formula, space group, observed, method, shear modulus G [GPa], E-modulus [GPa]
Fe4BaO7, P-31c, -, r2SCAN+U, 56, 148
scandium monogermanide, Cmcm, -, r²SCAN, 64, 158
Nb5BaO8, P4/m, -, r²SCAN, 93, 239
NaMgAlIrO6, C2, -, r2SCAN+rVV10, 41.3, 103
ScRhZnAl, F-43m, -, r²SCAN, 39.8, 109
SnScF7, Imma, -, r²SCAN, 16, 39
Zr2Ir5AlB2, P4/mbm, -, r²SCAN, 126, 325
SrTh2H6, Immm, -, r²SCAN, 37, 96
CdHgO2, Pmma, -, r2SCAN+rVV10, 31, 87
AlMn3NbTi, P63mc, -, r²SCAN, 88, 201
Zn2SnSbAsTe, P3m1, -, r2SCAN+rVV10, 23, 61
ScIrZnGa, F-43m, -, r²SCAN, 43.4, 119
Al4Mn4WTaSi8, Cmmm, -, r²SCAN, 155, 365
chalcopyrite BeCN2, I-42d, -, r2SCAN+rVV10, 309, 709
pyrochlore bismuth iridate, -, -, r²SCAN, 89, 234
Ca3YW6Si8, P1, -, r²SCAN, 109, 267
aluminium nitride, Pa-3, "AlN (P63mc): shear modulus 130.8 GPa; AlN (wurtzite, P63mc): Young's modulus 300 GPa (ceramic)", r²SCAN, 129, 317
Pd13Co2Ti2Hf3, P4/mmm, -, r²SCAN, 94, 242
KCr3MnH12, P1, -, r²SCAN, 27, 63
KCsP2, P212121, -, r2SCAN+rVV10, 6, 16
Ni8Mn7TiSb8, F-43m, -, r²SCAN, 58, 148
tungsten hemiboride, Fddd, -, r²SCAN, 176.7, 453
boron subarsenide, Pmna, -, r2SCAN+rVV10, 140, 327
La4Tc3O14H4, C2, -, r2SCAN+rVV10, 53, 138
CoFe4Li4As5, P4/n, -, r²SCAN, 28, 70
OsCr2CsO6, P63/mcm, -, r2SCAN+U, 23, 60
FeVO3, R-3, -, r2SCAN+U, 91, 240
YGd4CaKO5Cl6, P3, -, r²SCAN, 16, 41
Ti2Nb7WSe14S2, P-6m2, -, r2SCAN+rVV10, 55, 133
rock-salt cobaltous oxide, -, "shear modulus 70 GPa (cubic, 293 K, polycrystal average from single-crystal data), Young's modulus 170 GPa", r2SCAN+U, 80, 210
Cr8Zn2CuGdS16, R3m, -, r²SCAN, 32, 86
VMg8O9, P-3m1, -, r2SCAN+U, 132, 314